PBEsol on HSE06 geometries predicts that interstitial W in wurtzite GaN in P63mc (charge +3, spin 1/2, about Cs symmetry, nucleus: Ga with 4 N at 1.91 to 2.02 Å, 2.91 Å from the atom with the most spin) (remark: the isotropic part lacks core polarization) has an isotropic ⁶⁹Ga hyperfine coupling a of 12.7 MHz and an axial ⁶⁹Ga hyperfine coupling b (A∥ = a + 2b) of 0.65 MHz. DFT (r2SCAN) predicts that magnesium-doped HfO2 in the polar Pca2_1 phase, Mg on 3.12% of cation sites with compensating V_O on 1.56% of O sites (zero stress, single Hf31MgO63 SQS, homogeneous polarization switching via Pbcm, O ions crossing the cation planes) (remark: not checked against measurements) has a switching barrier of 171.7 meV per formula unit, an energy of the reversed state relative to the start, with the dopants left in place of 0.0 meV per formula unit and a spontaneous polarization (half the charge switched along c) of 68.0 μC/cm². DD-PBE0 on HSE06 geometries predicts that a silicon vacancy defect in zircon (ZrSiO4) (charge -3, spin 1/2, about Cs symmetry, nucleus: Zr with 8 O at 1.98 to 2.41 Å, 2.15 Å from the atom with the most spin) (remark: this charge is never the stable one) has a quadrupole coupling eQVzz/h of ⁹¹Zr of 17.0 MHz and a net spin on the atom (in its Voronoi cell) of -0.006 electrons. r²SCAN + transition-state theory with r²SCAN vibrations predicts that the Al adatom on Al/Ta-terminated D022 Al3Ta(112) (ideal cut) (remark: this method missed its lab check on pure metals' adatoms; uses lower magnetic states in which it wasn't relaxed) has a log10 of the defect's own diffusion coefficient in cm²/s at 300 °C (across [11-1]) of -6.3, a log10 of the surface mass-transport diffusivity δD in cm³/s at 100 °C (across [11-1], stoichiometric crystal) of -24.7, a log10 of the surface mass-transport diffusivity δD in cm³/s at 300 °C (across [11-1], stoichiometric crystal) of -19.5 and a log10 of the surface mass-transport diffusivity δD in cm³/s at 400 °C (across [11-1], stoichiometric crystal) of -18.1. DFT (r2SCAN) predicts that a vacancy of O next to a vacancy of O in beta-Ga2O3 in C2/m (in its lowest form at each charge) (remark: not checked against measurements) has a lowest principal value of the elastic dipole (positive if it expands the crystal) (charge 0) of -20.0 eV, a middle principal value of the elastic dipole (positive if it expands the crystal) (charge 0) of -2.8 eV and a highest principal value of the elastic dipole (positive if it expands the crystal) (charge 0) of 1.1 eV. r²SCAN+rVV10 gives SiH4 adsorbed on AlN(10-10), with one F on each top Al and one H on each top N (coverage 1.08 per nm², intact) a net Bader charge on the adsorbate of 0.03 e and a vacuum level shift on adsorption of -0.22 eV. r²SCAN+rVV10 gives Ta single atom on free-standing 1H-phase MoS2 monolayer with one Re dopant occupying one Mo site (remark: this method missed its lab check) an energy relative to the free atom (at the transition state for passing through) of -3.22 eV, an energy relative to bulk Ta (at the transition state for passing through) of 5.09 eV and an energy relative to an adatom on the pristine sheet (at the transition state for passing through) of -0.10 eV. HSE06-D3//r²SCAN+rVV10 predicts that TaF5 on the (0001) face of low-quartz SiO2 bearing 9.7 geminal silanol groups per nm² (adsorbed without dissociation, 0.70/nm²) (remark: the same calculation in r2SCAN+rVV10 missed its lab check; counts from the monomer, though the vapour can be largely dimers) has an adsorption energy (negative if bound) of -1.17 eV. r²SCAN molecular dynamics predicts that the recoil ejection of F from the surface of F-substituted H:Si(100)-(2×1) (1.7 F/nm² replacing H, originally one H per dimer atom) (outermost F atom with 1 F-Si bond to the surface, recoil along the outward surface normal, 1.18 nm² cell, 0 K) (remark: this method missed its lab check on differences between elements' cohesive energies) has a threshold recoil energy of 6.65 eV and a ratio of the threshold recoil energy to the frozen-atom removal energy of 1.14. DFT (r2SCAN) gives a freestanding 1.78 nm (111) film of Ir in #225 (8 atomic planes, ordered array of 7.8 O adatoms per nm² on the upper surface) (remark: this method missed its lab check on elements' work functions) a work function (mean of the top and bottom faces) of 5.83 eV. hybrid DFT (HSE06) gives a carbon atom occupying an oxygen lattice site next to a copper interstitial defect in m-HfO2 (ground-state configuration in each charge state) (remark: not checked against measurements) a transition level above valence band (0/-1) of 2.88 eV, a pressure coefficient of the transition level's height above the valence band (0/-1) of 9 meV/GPa and a pressure coefficient of the transition level's depth below the conduction band (0/-1) of -9 meV/GPa. DFT (r2SCAN) predicts that a freestanding 0.51 nm (111) film of CoSi in #198 (8 atomic planes, top and bottom surfaces differ, upper one terminated by Co and cut 0.71 Å above the nearest underlying Si plane) (remark: not checked against measurements; magnetic here, unlike the bulk, perhaps spuriously) has an excess energy over the bulk crystal (0 K) of 0.584 eV/atom and an excess energy per nominal surface area (0 K) of 2.25 J/m². harmonic free energies on r²SCAN+rVV10//rev-vdW-DF2 predicts that an overlayer of O atoms on HfSi(210) (Si termination, b < c < a) (lateral cell area: 1.07 nm²) (remark: not checked against measurements; rough, and ignores reactions; a lower bound, as no denser layer was counted) has an equilibrium coverage (200 °C, under 10 Pa of O2) of 15.0 per nm², an equilibrium coverage (300 °C, under 10 Pa of O2) of 15.0 per nm² and an equilibrium coverage (400 °C, under 10 Pa of O2) of 15.0 per nm². rev-vdW-DF2 predicts that Rh(CH2CHCH2)2(ads) → Rh(CH2CHCH2)(CH2CCH2)(ads) + H(ads) on Si-terminated RhSi(011) (MnP type, axes b < a < c) (remark: this method missed its lab check; the barrier may be too low, as DFT didn't follow the whole path) has an activation barrier from the adsorbed reactant of 1.09 eV. DFT (r2SCAN) gives an O atom (bonded to 2 In and 2 Ga at 1.97 to 2.22 Å) in a-InGaZnO4 (defect-free, melt-quenched sample 8) (remark: such values missed their lab check; a learned potential made the glass) a quadrupole coupling C_Q of ¹⁷O of 2.01 MHz and a field-gradient asymmetry η of 0.88. rev-vdW-DF2 gives the reaction Mo(C6H6)* → Mo* + C6H6* on Si-terminated Mo3Si(110) (remark: this method puts whole depositions too far uphill) a reaction energy (each species adsorbed separately) of 1.83 eV. DFT (r2SCAN) gives an O atom (bonded to 3 In and 1 Ga; 2.87 Å from the defect) at interstitial H (charge -1; as H on metal; nearest metals In at 1.8 Å, Ga at 1.9 Å, Ga at 3.2 Å, In at 3.3 Å and Ga at 3.7 Å) in amorphous ternary oxide containing indium and gallium in a mole ratio of 1 to 2 (remark: such values missed their lab check; a learned potential made the glass; usually not the lowest form at this charge) a quadrupole coupling C_Q of ¹⁷O of -2.70 MHz and a field-gradient asymmetry η of 0.68. r²SCAN+rVV10 predicts that Sb single atom on pristine 1T-phase ZrS2 monolayer, free-standing (remark: not checked against measurements) has a barrier to pass through the sheet from where it lands of 2.90 eV. DFT (PBEsol) gives rock-salt GaN doped with 20.8 at.% Sc (cation basis) (no applied stress, one SQS realization with cell contents Ga38Sc10N48) a lattice constant a of 4.280 Å. LAK on r²SCAN geometries predicts that an In atom (bonded to 6 O; 3.32 Å from the defect) at interstitial H (charge -1; as H on metal; nearest metals In at 1.8 Å, Zn at 2.2 Å, Zn at 2.5 Å, Zn at 3.2 Å and In at 3.3 Å) in amorphous In-Ga-Zn oxide (In:Ga:Zn = 5:1:6) (remark: such values missed their lab check, which had only other elements; a learned potential made the glass; usually not the lowest form at this charge) has a quadrupole coupling C_Q of ¹¹⁵In of 164 MHz. HSE06 on r²SCAN geometries predicts that an O atom (bonded to 3 In and 1 Zn; 3.04 Å from the defect) at interstitial H (charge +1; as a hydroxyl; nearest metals Zn at 2.5 Å, In at 2.6 Å, In at 2.9 Å, In at 3.1 Å and Ga at 3.2 Å) in a-In–Ga–Zn–O with cation ratio In:Ga:Zn = 4:2:3 (remark: such values missed their lab check; a learned potential made the glass) has a quadrupole coupling C_Q of ¹⁷O of 2.15 MHz. PBEsol on r²SCAN+rVV10 geometries predicts that Si-for-Zn substitution at the (21-30) 180° domain wall of wurtzite-structure ZnO (kinked IDB*, kink spacing 2½ cells, migrating by kink motion, charge state +2, one defect per 89 Å² of wall) (remark: not checked against measurements; uncorrected for its images' field, which can attract the wall) has a barrier for the wall to step through the defect (easier direction) of 0.741 eV, a barrier for the wall to step through the defect (harder direction) of 0.750 eV, a highest overall climb for the wall to pass the defect (easier direction) of 0.741 eV and a highest overall climb for the wall to pass the defect (harder direction) of 0.859 eV. ωB97M-V with measured sublimation enthalpies predicts that the reaction NiCp(NO)(g) + 3 H2(g) → Ni(s) + CpH(g) + NH3(g) + H2O(g) (remark: this method missed its lab check) has a reaction enthalpy at 298 K of -4.60 eV. ωB97M-V//ωB97X-D3(BJ) gives gaseous nPr (name: propyl radical) (remark: the ion is at best metastable) a C 2p share of the extra electron's orbital in the relaxed anion of 85 %, a C 2s share of the extra electron's orbital in the relaxed anion of 9 % and a root-mean-square radius of the extra electron's orbital in the relaxed anion of 1.8 Å.